Simulation summary

formula; space group; method; result; lab value
K₂Cd₂AsI₃; P4̄m2, no. 115; r2SCAN+rVV10; calculated minimum direct energy gap 1.68 eV; -
Lu6Zr13N20; I4/m; r2SCAN; "crystal density 8.51 g/cm3; energy relative to the most stable decomposition products 16 meV per atom; cohesive energy Ec 6.98 eV atom⁻¹; D(EF) 0.27 per eV per atom"; -
strontium magnesium germanide (Sr₄Mg₂₀Ge₁₅); P4/m, no. 83; r2SCAN; total magnetic moment per atom 0.00 μB per atom; -
YAgTe2; P-421m; r2SCAN+rVV10; "crystal density 6.40 g/cm3; energy relative to the most stable decomposition products 2 meV per atom; cohesive energy Ec 4.21 eV atom⁻¹"; density 6.45 g/cm³ (tetragonal, AgGdTe2 type, X-ray)